Simulation summary

Task: estimate the rev-vdW-DF2 result for Sn-substituted hexagonal MoSi2(10-11) (one Mo site, 4.6 Å below the Si-terminated surface).
Answer: height h of Sn above the top atoms of the bare surface -4.43 angstrom, Sn off-centering distance 0.13 angstrom, closest tin–silicon contact distance 2.68 angstrom, closest tin–molybdenum contact distance 3.11 angstrom, Bader net atomic charge Q(Sn) 0.35 e and maximal displacement magnitude among host atoms 0.35 angstrom